DFT results

crystal  symmetry  method  result
Ti4Ru intermetallic  R-3m, rhombohedral  LDA  DOS within ~0.2 eV of EF 1.054 states/eV per atom
PdAg3 intermetallic  P63/mmc, hexagonal  r²SCAN  lattice constant a 5.730 Å; c-axis length 4.690 Å; mass density 10.71 g/cc; average nearest-neighbor distance ⟨dNN⟩ 2.849 Å